near-interface Si dangling bond backed by three Si, Al2O3 on Si(001), 0.5 Å into the Si from interface 2, the lower (001) face of Si against Al2O3, total charge 0, reaction: Si• + H2 → Si-H + H by r2SCAN+rVV10 (remark: one path at one site in one model; the released atom ends up bonded, not free; the same calculation in HSE06 missed its lab check) -> forward barrier 0.97 eV, reverse barrier 0.91 eV, reaction energy (final less initial state) 0.06 eV
HfZrO4 in Pc, N on O's site, polar orthorhombic phase, Hf and Zr in alternate (001) planes, charge +2, spin 1/2, on the O site with 2 Hf and 1 Zr at a mean 2.11 Å, about C1 symmetry, nucleus: Zr with 6 O at 2.05 to 2.23 Å and 1 N at 2.22 Å, 2.22 Å from the atom with the most spin by hybrid DFT (HSE06) (remark: the isotropic part is numerically unsure by about 3 MHz; the isotropic part lacks core polarization) -> isotropic ⁹¹Zr hyperfine coupling a 6.68 MHz
the reaction HCHO* → CH2* + O* on Ru(0001) by r2SCAN+rVV10//rev-vdW-DF2 (remark: the same calculation in rev-vdW-DF2 missed its lab check) -> activation barrier from the adsorbed reactant 0.89 eV, energy of the transition state relative to the gas-phase reactant -0.72 eV
CuAu-type In0.5Ga0.5As, Cu-for-Ga substitution (Cu_Ga), atomically ordered alloy, global-minimum geometry for each charge state q by DD-r2SCAN (remark: not checked against measurements) -> transition level above valence band (-1/-2) 0.52 eV, pressure coefficient of the transition level's height above the valence band (-1/-2) 8 meV/GPa, pressure coefficient of the transition level's depth below the conduction band (-1/-2) 92 meV/GPa
amorphous InGaZnO4, In atom (neighbours O at 2.05, 2.06, 2.15 and 2.26 Å; H at 1.87 Å; nearest metal Ga at 3.10 Å; 1.87 Å from the defect) at an O vacancy holding two H (charge +1; as two H on metals; the missing O was bonded to 2 In, 1 Ga and 1 Zn; nearest metals In at 2.1 Å, Zn at 2.2 Å, Ga at 2.3 Å, In at 2.7 Å and Zn at 3.1 Å) by HSE06 on r2SCAN geometries (remark: a learned potential made the glass; the structure isn't a minimum in HSE06; this form is never the stable one in HSE06) -> net s spin on the atom (in its PAW sphere) 0.003 electrons, net p spin on the atom (in its PAW sphere) 0.005 electrons, net d spin on the atom (in its PAW sphere) 0.001 electrons
Si(110), with one H on each top Si atom, etch step (*Si)(*SiH)2SiF + HCl(g) → (*Si)(*SiH)SiClF + *SiH2 (HCl breaking the Si-Si chain bond), 1.25 nm² cell by HSE06-D3(BJ)//r2SCAN+rVV10 with a ωB97M-V cluster correction (remark: r2SCAN+rVV10 missed its lab check on barriers) -> activation barrier (from the adsorbed state) 1.95 eV, transition-state energy (relative to the separated reactants) 1.73 eV, reverse barrier 1.74 eV
cubic In2O3, C–vacancy defect pair (C_O–V_O), charge +1, spin 1/2, about C1 symmetry, nucleus: In with 4 O at 2.06 to 2.30 Å and 1 C at 2.12 Å, 2.12 Å from the atom with the most spin by PBEsol on HSE06 geometries (remark: this charge is never the stable one; the isotropic part lacks core polarization) -> isotropic ¹¹⁵In hyperfine coupling a -260 MHz, axial ¹¹⁵In hyperfine coupling b (A∥ = a + 2b) 3.47 MHz
dried amorphous SiO2, with strained, exposed Si and 1.4 free OH per nm², surface Si atom (bonded to 4 O, and to O of the adsorbate; 1.0 Å below the adsorbate-free surface's top heavy atom) beside intact adsorbed H2O, coverage 0.69 per nm² by HSE06 ΔSCF on r2SCAN+rVV10 geometries (remark: its lab check passed, but had no case like this; one small patch, and a learned potential made the glass; the surface is metastable, as it has a lower form; at best metastable, as a reacted form is lower) -> core-level Si 2p3/2 binding energy (from the vacuum level of the adsorbate-free surface, calibrated to one measured line) 109.54 eV, core-level Si 2p3/2 binding-energy shift (relative to the substrate's own line) 0.69 eV